intermetallic YPd<sub>5</sub>Sn (P4/mmm) was studied in DFT (r2SCAN), where its rigidity modulus equals 47 GPa and its elastic modulus equals 127 GPa.
Within DFT (r2SCAN), intermetallic Zr<sub>2</sub>Pd<sub>2</sub>Au (Cmcm) is found to have a rigidity modulus of 50 GPa and an elastic modulus of 134 GPa.
In<sub>3</sub>Se<sub>2</sub>S<sub>2</sub> (C2/m) was studied in r2SCAN+rVV10, where its rigidity modulus equals 31 GPa and its elastic modulus equals 78 GPa.
TiFe14Ga (Cmmm) was studied in DFT (r2SCAN), where its rigidity modulus equals 74 GPa and its elastic modulus equals 193 GPa.
Gd<sub>2</sub>TeO<sub>6</sub> (P2<sub>1</sub>2<sub>1</sub>2<sub>1</sub>) was studied in DFT (r2SCAN), where its rigidity modulus equals 62 GPa and its elastic modulus equals 162 GPa.
BZT (Ba<sub>3</sub>ZnTa<sub>2</sub>O<sub>9</sub>) was studied in DFT (r2SCAN), where its rigidity modulus equals 74 GPa and its elastic modulus equals 190 GPa.
cesium tin selenide (Cs<sub>2</sub>SnSe<sub>3</sub>) (C2/m) was studied in r2SCAN+rVV10, where its rigidity modulus equals 5 GPa and its elastic modulus equals 14 GPa.
titanium aluminum carbide (Ti<sub>2</sub>Al<sub>4</sub>C<sub>5</sub>) (R-3m) was studied in DFT (r2SCAN), where its rigidity modulus equals 132 GPa and its elastic modulus equals 324 GPa.
Within DFT (r2SCAN), Bi23TcTe24Se24 (Cm) is found to have a rigidity modulus of 6 GPa and an elastic modulus of 16 GPa.
intermetallic BaCu<sub>7</sub>Ga<sub>6</sub> (Ibam) was studied in DFT (r2SCAN), where its rigidity modulus equals 66 GPa and its elastic modulus equals 163 GPa.
SrCu3As2 (C2/m) was studied in r2SCAN+rVV10, where its rigidity modulus equals 38 GPa and its elastic modulus equals 97 GPa.
niobium aluminum nitride (Nb<sub>3</sub>AlN) (Cmcm) was studied in DFT (r2SCAN), where its rigidity modulus equals 96 GPa and its elastic modulus equals 250 GPa.